{"compound": "Sn3Ag6AuCu2", "space_group": "C2/m", "method": "DFT (LDA)", "remark": "doubtful: it includes the strain energy of another functional's geometry", "excess enthalpy over a mechanical mixture of P4/mmm AuAg2Sn and P4/mmm CuAg2Sn [meV/atom]": 6.446}